DFT results

[r2SCAN] a-InGaZnO4 at a low density of 5.53 g/cm³, In atom (with a share of the trapped electrons; neighbours O at 2.18, 2.23, 2.28 and 2.38 Å; nearest metal Zn at 2.57 Å; 1.72 Å from the defect) at an O vacancy holding one H (charge -1; as H on metal; the missing O was bonded to 3 In and 1 Zn; nearest metals In at 1.7 Å, Zn at 2.0 Å, In at 2.5 Å, In at 2.7 Å and In at 2.8 Å) (remark: such values missed their lab check, which had only other elements; a learned potential made the glass; it may ionize in a larger cell; metals trap two of the electrons, and in HSE06 such forms are almost never as stable as charge +1): indium-115 quadrupolar coupling C_Q = -262 MHz, quadrupolar asymmetry parameter ηQ = 0.29